Computed values

| compound | space group | functional | result |
|---|---|---|---|
| Cu$_4$Ga$_6$La | No. 187 | r²SCAN | interband part of Im ε(ω) at a photon energy of 0.5 eV 128; interband part of Im ε(ω) at a photon energy of 0.75 eV 68; interband part of Im ε(ω) at a photon energy of 1 eV 50; interband part of Im ε(ω) at a photon energy of 1.25 eV 50; interband part of Im ε(ω) at a photon energy of 1.5 eV 44; interband part of Im ε(ω) at a photon energy of 2 eV 27 |
| CuPt$_2$Rh$_2$ | No. 12 | r²SCAN | interband part of Im ε(ω) at a photon energy of 0.5 eV 165; interband part of Im ε(ω) at a photon energy of 0.75 eV 127; interband part of Im ε(ω) at a photon energy of 1 eV 120; interband part of Im ε(ω) at a photon energy of 1.25 eV 95; interband part of Im ε(ω) at a photon energy of 1.5 eV 59; interband part of Im ε(ω) at a photon energy of 2 eV 29 |
| La$_2$PdZn$_7$ | No. 115 | r²SCAN | interband part of Im ε(ω) at a photon energy of 0.5 eV 101; interband part of Im ε(ω) at a photon energy of 0.75 eV 54; interband part of Im ε(ω) at a photon energy of 1 eV 39; interband part of Im ε(ω) at a photon energy of 1.25 eV 30; interband part of Im ε(ω) at a photon energy of 1.5 eV 21; interband part of Im ε(ω) at a photon energy of 2 eV 14 |
| Y2ZnSb | Amm2 | r2SCAN+rVV10 | interband part of Im ε(ω) at a photon energy of 3 eV 13; interband part of Im ε(ω) at a photon energy of 5 eV 9.1 |
| SrRh2Sn2 | I4/mmm | r²SCAN | interband part of Im ε(ω) at a photon energy of 0.5 eV 35; interband part of Im ε(ω) at a photon energy of 0.75 eV 27; interband part of Im ε(ω) at a photon energy of 1 eV 24; interband part of Im ε(ω) at a photon energy of 1.25 eV 20; interband part of Im ε(ω) at a photon energy of 1.5 eV 22; interband part of Im ε(ω) at a photon energy of 2 eV 14 |
| CaPd$_3$Sn | No. 63 | r²SCAN | interband part of Im ε(ω) at a photon energy of 3 eV 8.7; interband part of Im ε(ω) at a photon energy of 5 eV 5.6 |
| Bi$_2$CaPd$_2$ | No. 11 | r²SCAN | interband part of Im ε(ω) at a photon energy of 0.5 eV 68; interband part of Im ε(ω) at a photon energy of 0.75 eV 43; interband part of Im ε(ω) at a photon energy of 1 eV 28; interband part of Im ε(ω) at a photon energy of 1.25 eV 21; interband part of Im ε(ω) at a photon energy of 1.5 eV 16; interband part of Im ε(ω) at a photon energy of 2 eV 11 |
| AsBi$_3$Ga$_4$ | No. 215 | r2SCAN+rVV10 | interband part of Im ε(ω) at a photon energy of 3 eV 14; interband part of Im ε(ω) at a photon energy of 5 eV 9.7 |
| C$_3$Ta$_4$Zn | No. 194 | r²SCAN | interband part of Im ε(ω) at a photon energy of 3 eV 15; interband part of Im ε(ω) at a photon energy of 5 eV 9.7 |
| Ca3Ni2Ge4 | C2/m | r²SCAN | interband part of Im ε(ω) at a photon energy of 0.5 eV 47; interband part of Im ε(ω) at a photon energy of 0.75 eV 25; interband part of Im ε(ω) at a photon energy of 1 eV 14; interband part of Im ε(ω) at a photon energy of 1.25 eV 16; interband part of Im ε(ω) at a photon energy of 1.5 eV 9.4; interband part of Im ε(ω) at a photon energy of 2 eV 12 |
| Sr2RhCu3Ga4 | P-4m2 | r²SCAN | interband part of Im ε(ω) at a photon energy of 3 eV 6.0; interband part of Im ε(ω) at a photon energy of 5 eV 5.8 |
| Pt$_2$Zn$_3$Zr | No. 191 | r²SCAN | interband part of Im ε(ω) at a photon energy of 0.5 eV 47; interband part of Im ε(ω) at a photon energy of 0.75 eV 22; interband part of Im ε(ω) at a photon energy of 1 eV 20; interband part of Im ε(ω) at a photon energy of 1.25 eV 22; interband part of Im ε(ω) at a photon energy of 1.5 eV 21; interband part of Im ε(ω) at a photon energy of 2 eV 15 |
| YZrFe4 | F-43m | r²SCAN | interband part of Im ε(ω) at a photon energy of 0.5 eV 38; interband part of Im ε(ω) at a photon energy of 0.75 eV 44; interband part of Im ε(ω) at a photon energy of 1 eV 48; interband part of Im ε(ω) at a photon energy of 1.25 eV 35; interband part of Im ε(ω) at a photon energy of 1.5 eV 31; interband part of Im ε(ω) at a photon energy of 2 eV 26 |
| InAlO2 | R-3m | r²SCAN | interband part of Im ε(ω) at a photon energy of 3 eV 12; interband part of Im ε(ω) at a photon energy of 5 eV 3.8 |
| Ga$_3$La$_2$Rh$_4$ | No. 64 | r²SCAN | interband part of Im ε(ω) at a photon energy of 3 eV 16; interband part of Im ε(ω) at a photon energy of 5 eV 8.8 |
| YPt2CuSi2 | P-3m1 | r²SCAN | interband part of Im ε(ω) at a photon energy of 3 eV 7.7; interband part of Im ε(ω) at a photon energy of 5 eV 8.9 |
| BaNiSrZn | No. 160 | r2SCAN+rVV10 | interband part of Im ε(ω) at a photon energy of 3 eV 5.2; interband part of Im ε(ω) at a photon energy of 5 eV 1.9 |
| AsCrLaO | No. 129 | r²SCAN | interband part of Im ε(ω) at a photon energy of 3 eV 8.1; interband part of Im ε(ω) at a photon energy of 5 eV 6.1 |
| Mg$_5$Pt$_4$Zn$_4$ | No. 87 | r²SCAN | interband part of Im ε(ω) at a photon energy of 0.5 eV 151; interband part of Im ε(ω) at a photon energy of 0.75 eV 83; interband part of Im ε(ω) at a photon energy of 1 eV 40; interband part of Im ε(ω) at a photon energy of 1.25 eV 28; interband part of Im ε(ω) at a photon energy of 1.5 eV 22; interband part of Im ε(ω) at a photon energy of 2 eV 15 |
| Al$_3$La$_5$Ni$_2$ | No. 63 | r²SCAN | interband part of Im ε(ω) at a photon energy of 3 eV 11; interband part of Im ε(ω) at a photon energy of 5 eV 5.2 |
| CoCrMn$_2$N | No. 123 | r²SCAN | interband part of Im ε(ω) at a photon energy of 3 eV 13; interband part of Im ε(ω) at a photon energy of 5 eV 7.1 |
| N$_3$Ti$_4$ | No. 65 | r²SCAN | interband part of Im ε(ω) at a photon energy of 3 eV 9.6; interband part of Im ε(ω) at a photon energy of 5 eV 6.5 |
| Te$_6$Y$_5$ | No. 12 | r2SCAN+rVV10 | interband part of Im ε(ω) at a photon energy of 0.5 eV 14; interband part of Im ε(ω) at a photon energy of 0.75 eV 13; interband part of Im ε(ω) at a photon energy of 1 eV 4.6; interband part of Im ε(ω) at a photon energy of 1.25 eV 2.1; interband part of Im ε(ω) at a photon energy of 1.5 eV 1.3; interband part of Im ε(ω) at a photon energy of 2 eV 1.1 |
| Al$_2$GaNi$_9$ | No. 123 | r²SCAN | interband part of Im ε(ω) at a photon energy of 0.5 eV 28; interband part of Im ε(ω) at a photon energy of 0.75 eV 47; interband part of Im ε(ω) at a photon energy of 1 eV 64; interband part of Im ε(ω) at a photon energy of 1.25 eV 50; interband part of Im ε(ω) at a photon energy of 1.5 eV 43; interband part of Im ε(ω) at a photon energy of 2 eV 24 |